Computed values

When a lattice Mg atom given an initial recoil energy in MgO [Fm$\bar{3}$m, No. 225] (primary knock-on atom with 6 bonds to O, initial kinetic energy 39.1 eV, directed along [-0.03 0.87 1], 41° from head-on with a bonded neighbor, aimed 0.2 Å wide of the Mg atom 3.0 Å ahead, one 184-atom simulation at 0 K) is calculated with RPBE on r2SCAN geometries (remark: not checked against measurements), the max. PE over trajectory frames (perfect lattice taken as zero) is 24.68 eV.

We ran r2SCAN molecular dynamics on a lattice Si atom given an initial recoil energy in CSi [P6$_3$mc, No. 186] (4H polytype, single trajectory of a 24.8 eV PKA on one of the inequivalent sites, coordinated by 4 C, 192-atom supercell at 0 K, recoil direction about 3° from [10$\bar{1}$0] and 17° from the direction to a bonded neighbor, impact parameter 0.5 Å with the C atom 1.8 Å ahead) and found that its E$_{pot}$(t = 3.45 fs) − E$_{pot}$(perfect crystal) is 3.58 eV, its E$_{pot}$(t = 5.19 fs) − E$_{pot}$(perfect crystal) is 7.84 eV, its E$_{pot}$(t = 8.02 fs) − E$_{pot}$(perfect crystal) is 9.53 eV, its E$_{pot}$(t = 10.78 fs) − E$_{pot}$(perfect crystal) is 8.98 eV, its E$_{pot}$(t = 16.79 fs) − E$_{pot}$(perfect crystal) is 14.42 eV and its E$_{pot}$(t = 24.45 fs) − E$_{pot}$(perfect crystal) is 19.16 eV.

When a lattice As atom given an initial recoil energy in AsGa [F$\bar{4}$3m, No. 216] (single 14.3 eV recoil along [1 0.08 0.09] in a 144-atom cell at 0 K, 4-fold Ga coordination, launched 55° from the vector to a bonded neighbour, initial line of flight passing 1.5 Å from the Ga atom 4.5 Å ahead) is calculated with RPBE on r2SCAN geometries (remark: not checked against measurements), the max. PE over trajectory frames (perfect lattice taken as zero) is 11.37 eV.

We ran HSE06 on r2SCAN geometries on a lattice O atom given an initial recoil energy in HfO$_2$ (monoclinic baddeleyite structure, axes a < b < c, β = 99°, bonded to 3 Hf, 192-atom cell at 0 K, kicked along [-1 -0.35 0.36], 68° from pointing at a bonded neighbour, on a line that passes 0.8 Å from the Hf atom 3.5 Å ahead, one trajectory after a recoil of 35.7 eV) (remark: not checked against measurements) and found that its max. PE over trajectory frames (perfect lattice taken as zero) is 24.42 eV.

When a recoiling Si atom in Si [Fd-3m] (bonded to 4 Si, 144-atom cell at 0 K, kicked along [0.33 0.32 1], 30° from pointing at a bonded neighbour, on a line that passes 1.2 Å from the Si atom 2.0 Å ahead, one trajectory after a recoil of 24.8 eV) is calculated with r2SCAN molecular dynamics, the E$_{pot}$(t = 3.47 fs) − E$_{pot}$(perfect crystal) is 1.64 eV, the E$_{pot}$(t = 5.28 fs) − E$_{pot}$(perfect crystal) is 3.88 eV, the E$_{pot}$(t = 7.2 fs) − E$_{pot}$(perfect crystal) is 6.80 eV, the E$_{pot}$(t = 11.67 fs) − E$_{pot}$(perfect crystal) is 8.50 eV, the E$_{pot}$(t = 16.75 fs) − E$_{pot}$(perfect crystal) is 6.43 eV and the E$_{pot}$(t = 24.58 fs) − E$_{pot}$(perfect crystal) is 7.76 eV.

When a lattice N atom given an initial recoil energy in N$_4$Si$_3$ (β-Si3N4 structure, on a threefold axis, bonded to 3 Si, 182-atom cell at 0 K, kicked along [-0.81 1 -0.19 -0.42], 18° from pointing at a bonded neighbour, on a line that passes 0.6 Å from the Si atom 1.6 Å ahead, one trajectory after a recoil of 32.6 eV) is calculated with r2SCAN molecular dynamics, the E$_{pot}$(t = 2.66 fs) − E$_{pot}$(perfect crystal) is 9.19 eV, the E$_{pot}$(t = 3.75 fs) − E$_{pot}$(perfect crystal) is 17.52 eV, the E$_{pot}$(t = 5.68 fs) − E$_{pot}$(perfect crystal) is 14.48 eV, the E$_{pot}$(t = 8.24 fs) − E$_{pot}$(perfect crystal) is 6.91 eV, the E$_{pot}$(t = 11.95 fs) − E$_{pot}$(perfect crystal) is 13.29 eV and the E$_{pot}$(t = 17.44 fs) − E$_{pot}$(perfect crystal) is 15.14 eV.

When a lattice O atom given an initial recoil energy in Al$_2$O$_3$ (corundum phase, 190 atoms, 0 K, one run, recoil atom 4-fold coordinated by Al, initial kinetic energy 35.7 eV, directed at ≈3° to [0001] and 49° to the vector toward a coordinating atom, along a line passing 0.3 Å from the O atom 4.3 Å in front) is calculated with r²SCAN (remark: not checked against measurements), the max. PE over trajectory frames (perfect lattice taken as zero) is 25.90 eV.

When a lattice N atom given an initial recoil energy in AlN [P6$_3$mc, No. 186] (WZ, PKA coordinated by 4 Al, 192 atoms, 0 K, [-0.79 -0.21 1 -0.34] recoil, 40° to a PKA→bonded neighbor vector, impact parameter b = 1.2 Å for Al 1.5 Å downrange, single run, E$_{PKA}$ = 29.7 eV) is calculated with r2SCAN molecular dynamics, the E$_{pot}$(t = 2.78 fs) − E$_{pot}$(perfect crystal) is 3.72 eV, the E$_{pot}$(t = 3.91 fs) − E$_{pot}$(perfect crystal) is 6.95 eV, the E$_{pot}$(t = 5.09 fs) − E$_{pot}$(perfect crystal) is 9.78 eV, the E$_{pot}$(t = 7.7 fs) − E$_{pot}$(perfect crystal) is 10.72 eV, the E$_{pot}$(t = 11.41 fs) − E$_{pot}$(perfect crystal) is 11.28 eV and the E$_{pot}$(t = 17.85 fs) − E$_{pot}$(perfect crystal) is 18.22 eV.